Calculations on the third transition state in the aqueous cleavage of the Ge-Si bond of Ge(SiH$_{3}$)$_{2}$(OH)-SiH$_{3}$ (a cluster model of SiGe) by water (helped by NH$_{3}$) (3 further explicit waters, etchant at 1 mol/L, associative path; at this point: H transfer) with ωB97M-V/SMD//B3LYP-D4 yield a partial charge on the central Ge from IAO population analysis of 0.81 e and an IAO partial charge of the leaving silicon atom of -0.02 e. Calculations on the intermediate in the aqueous cleavage of the Ge-Ge bond of Ge(GeH3)2(OH)-GeH3 (a cluster model of germanium) by F⁻ with NH4⁺ (3 further explicit waters, etchant at 1 mol/L, its parts already together, direct path with no adduct; at this point: with the bond broken and a new group on the center) with ωB97M-V/SMD//B3LYP-D4 yield a partial charge on the central Ge from IAO population analysis of 0.92 e, an IAO partial charge of the leaving germanium atom of -0.38 e and a Wiberg bond index of the newly formed Ge–F bond of 0.51.